ordered Sn0.5Ge0.5 (#194) was studied in MS2 (remark: doubtful: it includes the strain energy of another functional's geometry), where its enthalpy of formation equals 0.16 eV/atom.
Within DFT-PBEsol, ordered Ga0.5Al0.5BAs2 (#44) is found to have an enthalpy of formation of 0.03 eV/atom.